Computed values

Calculations on W2Mo5 (I4/mmm) with EAM (force field) yield an isotropic shear modulus μ (Hill approximation) of 131.3 GPa, a Young's modulus (Voigt–Reuss–Hill average) of 341.6 GPa, a single-crystal elastic constant C11 of 476.6 GPa, a single-crystal elastic constant C12 of 189.9 GPa, a single-crystal elastic constant C13 of 190.1 GPa and a single-crystal elastic constant C33 of 476.6 GPa.